First-principles data

Calculations on CaPd$_2$As$_4$ (I4/mmm) with r²SCAN yield a V/N of 22.7 A^3/atom. With r²SCAN, we obtain for ordered Mg$_{0.25}$Cd$_{0.75}$S$_{0.25}$Te$_{0.75}$ (P3m1) a CBM effective mass of 0.14 mₑ.